Computed values

| compound | symmetry | theory | net spin moment [μ_B/atom] |
|---|---|---|---|
| tetragonal BaHf$_2$O$_6$Sr | I$\bar{4}$2m, No. 121 | hybrid DFT (HSE06) | 0.00 |
| triclinic CoF$_6$K$_2$Pd | P$\bar{1}$, No. 2 | r2SCAN+U | 0.10 |